Simulation summary

With r²SCAN+rVV10, we obtain for trigonal SnSe<sub>2</sub> (0001) on orthorhombic GeSe (100) a separation work of 0.321 J m⁻², a shortest interatomic distance across the interface of 3.29 angstrom and an interfacial dipole shift of 0.647 eV. Calculations on TaN (10-11) [P-62m] on body-centered cubic Ra (100) with r²SCAN+rVV10 yield a separation work of 1.43 J m⁻², a shortest interatomic distance across the interface of 2.72 angstrom and a contact potential difference V<sub>CPD</sub> of 1.79 eV. Calculations on cubic perovskite KMgH<sub>3</sub> (110) on tetragonal SnO<sub>2</sub> (110), lattice match 2 with r²SCAN+rVV10 yield a separation work of 1.84 J m⁻², a shortest interatomic distance across the interface of 1.71 angstrom and an interfacial dipole shift of -1.47 eV. With r²SCAN+rVV10, we obtain for F-43m GaSb(110) on Fm-3m Mg2Sn(111) a separation work of 0.550 J m⁻², a shortest interatomic distance across the interface of 2.74 angstrom and an interfacial dipole shift of 1.18 eV.